{"compound": "LuZrSbO6", "space_group": "P312, trigonal", "method": "vdW-DF-C09", "remark": "doubtful", "hole mass (harmonic mean over directions) [m_e]": 1.321}
{"compound": "NbF5", "space_group": "P4/n", "system": "at 4.5 GPa", "method": "EV93", "remark": "doubtful", "hole mass (harmonic mean over directions) [m_e]": 6.595}
{"compound": "CaNiO2 (calcium nickel oxide)", "space_group": "P4/mmm, tetragonal", "method": "hybrid DFT (HSE06)", "hole mass (harmonic mean over directions) [m_e]": 1.243, "largest spin moment on one atom [μB]": 1.726}
{"compound": "stannite-type CuMn2InSe4", "space_group": "I-42m", "system": "+0.5% uniaxial strain along [110]", "method": "r²SCAN+rVV10", "hole mass (harmonic mean over directions) [m_e]": 0.733, "largest spin moment on one atom [μB]": 4.332, "energy relative to the unstrained cell [meV/atom]": 0.098, "uniaxial stress, positive in tension [GPa]": 0.257}
{"compound": "In2GaAlP4 (indium gallium aluminum phosphide)", "space_group": "R3m, rhombohedral", "system": "(0001)-plane biaxial strain: +1.6%, cell clamped out of plane", "method": "DFT-LDA", "hole mass (harmonic mean over directions) [m_e]": 0.181}
{"compound": "Li2BeSiTe4", "space_group": "P1, triclinic", "system": "(001)-plane biaxial strain: +4.5%, cell clamped out of plane", "method": "hybrid DFT (HSE06)", "remark": "doubtful", "hole mass (harmonic mean over directions) [m_e]": 0.668}
{"compound": "CrFCl2", "space_group": "Immm, orthorhombic", "system": "+1% equibiaxial strain in (001)", "method": "r²SCAN+rVV10", "hole mass (harmonic mean over directions) [m_e]": 1.961, "largest spin moment on one atom [μB]": 2.914, "energy relative to the unstrained cell [meV/atom]": 1.944, "mean in-plane stress, positive in tension [GPa]": 1.789}
{"compound": "C18H8N4O2", "space_group": "C2/m", "system": "at 4 GPa", "method": "r²SCAN+D4", "hole mass (harmonic mean over directions) [m_e]": 1.621}
{"compound": "Na2CoSnSe4 (sodium cobalt tin selenide)", "space_group": "I-4, tetragonal", "method": "DFT (PBEsol)", "hole mass (harmonic mean over directions) [m_e]": 1.360, "largest spin moment on one atom [μB]": 2.072}
{"compound": "GaAl3P3As", "space_group": "R3m, rhombohedral", "system": "using the GaAl3P3Sb cell parameters", "method": "DFT-LDA", "hole mass (harmonic mean over directions) [m_e]": 0.260, "shear modulus (Hill average) [GPa]": 47.17, "Young's modulus (Hill average) [GPa]": 113.9, "elastic constant C11 [GPa]": 134.8, "elastic constant C12 [GPa]": 33.66}
{"compound": "In2AlN3", "space_group": "Cm", "method": "DFT (PBEsol)", "hole mass (harmonic mean over directions) [m_e]": 0.255}
{"compound": "YRhZn4 intermetallic", "space_group": "F-43m, cubic", "method": "DFT-LDA", "hole mass (harmonic mean over directions) [m_e]": 0.147}
{"compound": "TlLi2BiCl6 (thallium lithium bismuth chloride)", "space_group": "R-3, rhombohedral", "system": "at p = 0.5 GPa", "method": "DFT (r2SCAN)", "hole mass (harmonic mean over directions) [m_e]": 0.803}
{"compound": "LaTlS2 (lanthanum thallium sulfide)", "space_group": "R-3m, rhombohedral", "system": "using the LaTlSe2 cell parameters", "method": "DFT-LDA", "hole mass (harmonic mean over directions) [m_e]": 0.430}
{"compound": "C16H4F6P2S2", "space_group": "P-1, triclinic", "method": "rVV10", "hole mass (harmonic mean over directions) [m_e]": 2.539}
{"compound": "gamma-MgH2", "system": "uniaxial strain ε = +0.8% along [010]", "method": "r²SCAN+D4", "hole mass (harmonic mean over directions) [m_e]": 1.209, "energy relative to the unstrained cell [meV/atom]": 0.120, "uniaxial stress, positive in tension [GPa]": 0.636}
{"compound": "Zr2PtS6 (zirconium platinum sulfide)", "space_group": "P-3m1, trigonal", "method": "r²SCAN+rVV10", "hole mass (harmonic mean over directions) [m_e]": 1.055}
{"compound": "SbF3", "space_group": "P63/mmc, hexagonal", "method": "DFT (r2SCAN)", "remark": "doubtful", "hole mass (harmonic mean over directions) [m_e]": 1.820}
{"compound": "C12H10Cl2HgN2O4", "space_group": "P-1, triclinic", "system": "at p = 0.5 GPa", "method": "HSE12", "remark": "doubtful", "hole mass (harmonic mean over directions) [m_e]": 1.726}
{"compound": "Al4SnGeTe2", "space_group": "I-4, tetragonal", "method": "LMBJ", "remark": "doubtful", "hole mass (harmonic mean over directions) [m_e]": 0.264}
{"compound": "Mg2CdHg2Te5 (magnesium cadmium mercury telluride)", "space_group": "C2221, orthorhombic", "method": "DFT (PBEsol)", "hole mass (harmonic mean over directions) [m_e]": 0.160, "energy relative to the C222 order [meV/atom]": -0.004}
{"compound": "Be2HgZnS4 (beryllium mercury zinc sulfide)", "space_group": "Cm, monoclinic", "method": "DFT (r2SCAN)", "hole mass (harmonic mean over directions) [m_e]": 0.541}
{"compound": "KBaHgSb (potassium barium mercury antimonide)", "space_group": "P-43m, cubic", "method": "DFT (r2SCAN)", "hole mass (harmonic mean over directions) [m_e]": 0.286, "median energy of the optical transitions [eV]": 2.154, "energy relative to the F-43m order [meV/atom]": 12.57}
{"compound": "C2H7N3O2", "space_group": "P-1, triclinic", "method": "r²SCAN+D3(BJ)", "remark": "doubtful", "hole mass (harmonic mean over directions) [m_e]": 3.455}
{"compound": "CuCNO", "space_group": "P63mc", "method": "DFT (PBEsol)", "remark": "doubtful", "hole mass (harmonic mean over directions) [m_e]": 2.027}
{"compound": "CsK2Au3Sb2 (cesium potassium gold antimonide)", "space_group": "R-3m, rhombohedral", "method": "WC", "hole mass (harmonic mean over directions) [m_e]": 0.333, "shear modulus (Hill average) [GPa]": 11.56, "Young's modulus (Hill average) [GPa]": 29.47, "elastic constant C11 [GPa]": 34.00, "elastic constant C12 [GPa]": 13.14}
{"compound": "Mg3SnSe2Te2", "space_group": "R3m, rhombohedral", "system": "+1.2% equibiaxial strain in (11-20)", "method": "DFT (r2SCAN)", "hole mass (harmonic mean over directions) [m_e]": 0.507, "energy relative to the unstrained cell [meV/atom]": 2.210, "mean in-plane stress, positive in tension [GPa]": 1.178}
{"compound": "PbZn5Te6", "space_group": "P3m1", "method": "GLLB-SC", "hole mass (harmonic mean over directions) [m_e]": 0.368}
{"compound": "C12H4P2Se2", "space_group": "P-1, triclinic", "method": "rVV10", "hole mass (harmonic mean over directions) [m_e]": 1.668}
{"compound": "PbHgZnSe3 (lead mercury zinc selenide)", "space_group": "P3m1, trigonal", "method": "AM05", "hole mass (harmonic mean over directions) [m_e]": 0.587}
{"compound": "C18H10Cl2O2S2", "space_group": "P-1, triclinic", "method": "DFT (r2SCAN)", "remark": "doubtful", "hole mass (harmonic mean over directions) [m_e]": 6.404}
{"compound": "Ce2ZrO6 (cerium zirconium oxide)", "space_group": "P-3m1, trigonal", "method": "optB86b-vdW", "hole mass (harmonic mean over directions) [m_e]": 2.147}